1. CaC$_2$O$_4$ (Pmna, No. 53): DFT (r2SCAN) Fröhlich electron-phonon coupling parameter for holes 12.0, effective longitudinal optical phonon frequency 52 meV